DFT results

formula & symmetry & functional & remark & energy of mixing from MgZn3O4 and MgCd3O4 in the Amm2 structure [meV/atom] \\
\hline
ordered Mg0.25Zn0.5Cd0.25O & Pm & TPSS & doubtful: it includes the strain energy of another functional's geometry & 23.85 \\
MgZnCd2O4 & Amm2 & PBEsol+D3 & doubtful: it includes the strain energy of another functional's geometry & 4.032 \\